{"formula": "underdense amorphous InGaZnO4 of density 5.53 g/cm³", "case": "O atom (bonded to 1 In and 2 Ga; 2.91 Å from the defect) at interstitial H (charge -1; as H on metal; nearest metals In at 1.8 Å, In at 2.3 Å, Ga at 3.2 Å, Zn at 3.5 Å and Ga at 3.5 Å)", "xc": "r²SCAN", "remark": "not checked against measurements; a learned potential made the glass; usually not the lowest form at this charge; without the cell's charged background, about 0.2 eV higher per unit of positive charge; with the core hole its sign may differ", "initial-state O 1s core-level binding energy shift relative to the O average in the defect-free film [eV]": 0.26, "initial-state ΔBE(O 1s) vs. the same atom without the defect [eV]": -0.38}